| Formula | Symmetry | Method | Remark | Alloy formation enthalpy from the Cmcm parent compounds SrLaNiO4 and BaLaNiO4 [meV per atom] |
|---|---|---|---|---|
| BaSrLa2Ni2O8 | Amm2 | PET-OMAD-S (machine-learned potential) | doubtful: the cell and its end members may not have kept one structure | 2.986 |